First-principles data

Compound	Space group	Theory	Energy of formation [eV per atom]
CdMnInCl5	No. 15	r2SCAN+U+rVV10	-1.30
YICl	C2/m	r2SCAN+rVV10	-1.93
PtAu2Zn	No. 99	DFT (r2SCAN)	-0.24
Hg2PaBr4	C2/m	r2SCAN+rVV10	-1.07
Zr2TaPt	No. 123	DFT (r2SCAN)	-0.52
CaEu2TaO6	No. 14	DFT (r2SCAN)	-3.35
Cs2Be2O3	No. 14	DFT (r2SCAN)	-2.25
RbNaAs2O6	No. 15	DFT (r2SCAN)	-1.61